Calculated properties

1. amorphous SiO2 surface with 4.1 OH groups per nm², band of the antisymmetric C-H stretch of CH2 bonded to two C (2 modes per cell) at the reacting site after the step O-H* + SiMe3(NC4H8) → O-SiMe2(NC4H8)* + CH4, lateral cell size 1.5 nm²: rev-vdW-DF2 (remark: not checked against measurements; one small patch, and a learned potential made the glass; the product may have lower forms) out-of-plane IR intensity per cell 8.6 km/mol
2. β-Si3N4(0001) with surface densities of 6.0 nm⁻² for NH2 and 6.0 nm⁻² for NH, band of the symmetric N-H stretch of weakly hydrogen-bonded NH2 bonded to Hf and Si (the lower in wavenumber of 2 such; one mode per cell) at the reacting site before the step N-HfCl(NH2)2* + NH3 → N-Hf(NH2)3* + HCl (earlier: HfCl4 binds at N-H and loses Cl as HCl, then NH3 replaces the grafted group's Cl with NH2, releasing HCl (twice)), lateral cell size 1.5 nm²: DFT-PBEsol (remark: not checked against measurements) out-of-plane IR intensity per cell 32 km/mol